Computed values

Calculations on the (0001) surface of Cs2TaBr6 (space group P-3m1) (12.5 Å film) with r2SCAN yield a mean NN distance of 2.833 angstrom, a film thickness (nucleus to nucleus) of 9.341 angstrom and a minimum interatomic distance of 2.565 angstrom.

Calculations on the (110) surface of Mg4In3Ga (space group P4/mmm) (11.3 Å film) with r2SCAN yield a mean NN distance of 3.041 angstrom, a film thickness (nucleus to nucleus) of 9.576 angstrom and a minimum interatomic distance of 2.875 angstrom.

Calculations on a (010) slab of monoclinic InGaAsSb (space group Cm) (8.6 Å film) with r2SCAN yield a mean NN distance of 2.551 angstrom, a film thickness (nucleus to nucleus) of 7.582 angstrom and a minimum interatomic distance of 2.429 angstrom.

Calculations on a (110) film of WIr3Co2 (about 8 Å thick (on the ordered crystal's own axes), with Ni for the outermost Co) with PBEsol yield a mean NN distance of 2.505 angstrom, a geometric thickness (center to center of the outermost atoms) of 6.541 angstrom and a shortest interatomic distance between a substituted site and the remainder of the film of 2.422 angstrom.

With HSE06, we obtain for a (110) slab of tetragonal MgC₂ (space group P4₂/mnm) (13.9 Å film) a mean NN distance of 1.547 angstrom, a film thickness (nucleus to nucleus) of 12.36 angstrom and a minimum interatomic distance of 1.242 angstrom.

Calculations on the (11-20) surface of MgCdSSe (space group P3m1) (8.3 Å film) with HSE06 yield a mean NN distance of 2.480 angstrom, a film thickness (nucleus to nucleus) of 6.675 angstrom and a minimum interatomic distance of 2.363 angstrom.

With HSE06, we obtain for a (001) slab of triclinic TlSbS₂ (11.2 Å film) a mean NN distance of 2.564 angstrom, a film thickness (nucleus to nucleus) of 9.446 angstrom and a minimum interatomic distance of 2.359 angstrom.

With r2SCAN, we obtain for a (010) slab of orthorhombic In₂Al (space group Fddd) (4.8 Å film) a mean NN distance of 2.869 angstrom, a film thickness (nucleus to nucleus) of 3.252 angstrom and a minimum interatomic distance of 2.818 angstrom.